GeI4 (tetraiodogermane) (space group C2/c, monoclinic) by rev-vdW-DF2 → calculated band gap 1.28 eV
Ba5Sn (space group P4/mmm, tetragonal) by HSEsol → calculated band gap 0.00 eV
SrGe2I6 (space group C2/m), +2% biaxial strain in the (001) plane, other dimensions held by B3LYP → calculated band gap 3.34 eV
Cu4Si (space group I4/m, tetragonal), under uniaxial strain of +0.5% in the [110] direction by r2SCAN+D3(BJ)-ATM → calculated band gap 0.00 eV
Sn2Pb2SSe3 (space group P3m1) by PBE0 → calculated band gap 2.06 eV
Sn2Cd6S7Se (space group P3m1, trigonal) by HSE06 → calculated band gap 1.69 eV
TaMo4Se10 (space group P1, triclinic) by HSE06+D3(BJ) → calculated band gap 0.00 eV
MnFe3Co2 (space group Pm, monoclinic) by optB88-vdW → calculated band gap 0.00 eV
SrPdF6 (space group R-3, rhombohedral) by TASK → calculated band gap 2.83 eV
GeH3Cl (monochlorogermane) (space group Cmc21, orthorhombic), pressure: 4 GPa by LDA (VWN) → calculated band gap 4.16 eV
Ca4HfPtO8 (space group P2/m, monoclinic), (010) biaxial strain, ε∥ = -4.5%, ε⊥ = 0 by HSE06 → calculated band gap 2.89 eV
Ge2SnSiP4 (space group I-4) by MS0 → calculated band gap 0.00 eV